{"compound": "Si", "system": "Pt(Si)-N(Si) associate, charge 0, spin 1/2, about C1 symmetry, nucleus: Si with 4 Si at 2.35 to 2.38 Å, 3.81 Å from the atom with the most spin", "method": "hybrid DFT (HSE06)", "remark": "this charge is never the stable one; the isotropic part lacks core polarization", "²⁹Si HFC A_xx (principal value of smallest magnitude) [MHz]": -32.0, "²⁹Si principal hyperfine coupling constant (intermediate in magnitude) [MHz]": -33.3, "silicon-29 hyperfine interaction along the principal axis of strongest coupling [MHz]": -45.2}